Computed values

Formula	Symmetry	Theory	Free-carrier plasma frequency ω$_p$ [eV]
KSmB$_{12}$	Fm-3m, no. 225	r2SCAN, from the optical spectrum	1.88